Calculated properties

hydroxylated monoclinic HfO2(001), with 7.6 bridging OH per nm², then modified (OH replaced by Br: 0.9 per nm²), recoil ejection of Br from the surface, kick along the outward normal to the Br atom, which has 1 Br-Hf bond to the surface and is outermost, 1.06 nm² cell at 0 K; r2SCAN molecular dynamics (remark: not checked against measurements; it probably comes clear as an ion, and the cost of making it neutral is counted); estimated kinetic energy remaining in the outward motion of Br once free of the surface, given a recoil of 5.766 eV 0.09 eV